First-principles data

T2-MgAl2C2 (P-3m1), -2.4% biaxial strain in (11-20), no Poisson relaxation | PET-OMat-S (machine-learned potential) | strain energy: 14.25 meV/atom | mean in-plane stress σ∥ (positive = tensile): -8.676 GPa
PdAg2Cu3Sn2 (Pm), under uniaxial strain of -2.4% in the [100] direction, other dimensions fixed | GGA-PBE (remark: doubtful) | strain energy: 4.113 meV/atom
Pb2ZrTiO6 (Pmm2), uniaxial strain ∥ [001]: -2% | GGA-PBE | strain energy: 0.564 meV/atom | uniaxial stress σ (positive in tension): -0.541 GPa
rocksalt LaP (Fm-3m), -1.2% (001) biaxial strain | RPBE | strain energy: 4.753 meV/atom | mean in-plane stress σ∥ (positive = tensile): -2.239 GPa
MgZnO2 (P3m1), +1% uniaxial strain along [0001] | PET-OMAD-S+D3(BJ) (machine-learned potential) | strain energy: 0.404 meV/atom | uniaxial stress σ (positive in tension): 1.120 GPa
Y2SiGeO7 (Cm), -3% uniaxial strain along [010], other dimensions held | MACE-MPA-0 (machine-learned potential) | strain energy: 6.683 meV/atom | uniaxial stress σ (positive in tension): -5.144 GPa
CsICl2 (R-3m), +4.5% shear strain between [0001] and [1-100] | r²SCAN | strain energy: 1.458 meV/atom | shear stress τ: 0.286 GPa
InGaAlN3 (P3m1), -2.25% (0001) biaxial strain | MACE-MPA-0 (machine-learned potential) | strain energy: 14.88 meV/atom | mean in-plane stress σ∥ (positive = tensile): -8.708 GPa
8H-ZnS (P63mc), +1.5% uniaxial strain along [0001] | PET-OMAD-S (machine-learned potential) | strain energy: 1.601 meV/atom | uniaxial stress σ (positive in tension): 1.793 GPa
WS2, sheet, +1% uniaxial strain along a shortest lattice vector | MACE-MPA-0 (machine-learned potential) | strain energy: 1.261 meV/atom | uniaxial membrane stress (negative in compression): 1.362 N/m
Bi2GaInS6 (P-6m2), uniaxial strain ∥ [0001]: -3% | GGA-PBEsol | strain energy: 3.208 meV/atom | uniaxial stress σ (positive in tension): -1.309 GPa
Ge3Si3N8 (P-6), +1.6% (0001) biaxial strain | PET-OMat-S (machine-learned potential) | strain energy: 8.035 meV/atom | mean in-plane stress σ∥ (positive = tensile): 6.867 GPa
IrO2, 2D sheet, in-plane strain: +2%, biaxial | LDA (remark: doubtful) | strain energy: 13.75 meV/atom
Li8HfO6 (R-3), +0.8% (0001) biaxial strain | GGA-PBEsol | strain energy: 0.633 meV/atom | mean in-plane stress σ∥ (positive = tensile): 1.617 GPa
Zr4As5P3 (Pm), sheared by +0.75% between the [010] and [100] axes | PET-OMAD-S (machine-learned potential) | strain energy: 0.369 meV/atom | shear stress τ: 0.865 GPa
Co4GeSi3 (R3), -1.5% biaxial strain in the (0001) plane | GGA-PBE | strain energy: 6.352 meV/atom | mean in-plane stress σ∥ (positive = tensile): -5.905 GPa
Ca3WO6 (P21/c), +1.6% biaxial strain in the (001) plane | SevenNet-l3i5 (machine-learned potential) | strain energy: 4.867 meV/atom | mean in-plane stress σ∥ (positive = tensile): 3.568 GPa
Bi5SbTe9, 2D sheet, in-plane strain: +1%, biaxial | MACE-MPA-0 (machine-learned potential) | strain energy: 1.370 meV/atom | mean normal membrane stress (tension positive): 0.635 N/m
mohite (Cu2SnS3), -2% (001) biaxial strain | PW91 | strain energy: 6.559 meV/atom | mean in-plane stress σ∥ (positive = tensile): -2.540 GPa
Ta3CN2 (Amm2), +0.5% biaxial strain in the (010) plane | GGA-PBEsol | strain energy: 1.085 meV/atom | mean in-plane stress σ∥ (positive = tensile): 3.082 GPa
Zn3InAlO6 (R3m), +0.5% (0001) biaxial strain | r²SCAN | strain energy: 0.439 meV/atom | mean in-plane stress σ∥ (positive = tensile): 1.361 GPa
stannite Cu2HgGeS4 (I-42m), under uniaxial strain of +2.25% in the [110] direction, other dimensions fixed | GGA-PBEsol | strain energy: 3.620 meV/atom | uniaxial stress σ (positive in tension): 2.812 GPa
ScInN2 (R-3m), under uniaxial strain of +2.4% in the [1-100] direction, other dimensions fixed | GGA-PBE | strain energy: 7.326 meV/atom | uniaxial stress σ (positive in tension): 8.014 GPa
rock-salt AgF (Fm-3m), +2.4% uniaxial strain along [001], other dimensions held | PET-MAD-S 1.6 (machine-learned potential) | strain energy: 2.561 meV/atom | uniaxial stress σ (positive in tension): 2.099 GPa